DFT results

With GAM, we obtain for the (10-10) surface plane of Ga5AlN3As3 (P31m, No. 157) (thickness t = 16.0 Å) an average DOS within approximately ±0.2 eV of the Fermi level of 0.045 states/eV per atom.